Calculated properties

We ran r²SCAN+rVV10 on an F atom (bonded to 2 Ga of the surface) of reacted SiF4 (split into F3Si (on Ga and O) and F (on Ga)) on bare (010) β-Ga$_2$O$_3$ (coverage 0.73 per nm²) (remark: the surface is metastable, as it has a lower form; other products may be lower) and found that its shortest F(adsorbate)–Ga(surface) bond length is 1.88 Å, its maximum bond length r$_{max}$(F–Ga_surf) is 1.94 Å and its height above the topmost non-hydrogen atom of the adsorbate-free surface is 1.0 Å.